Computed values

- gaseous [Ca(OtBu)2]2: PBE0-D3(BJ) shortest centre–ligand Ca–O bond length 2.040 angstrom, maximum Ca-O distance between the central atom and its ligands 2.341 angstrom, IAO charge on the central Ca 1.80 e, Bader partial charge on the Ca centre 1.61 e, M–M distance, where M is the central atom 2.986 angstrom
- gaseous [Ca(OEt)2]2: PBE0-D3(BJ) shortest centre–ligand Ca–O bond length 2.020 angstrom, maximum Ca-O distance between the central atom and its ligands 2.243 angstrom, IAO charge on the central Ca 1.84 e, Bader partial charge on the Ca centre 1.62 e, M–M distance, where M is the central atom 3.376 angstrom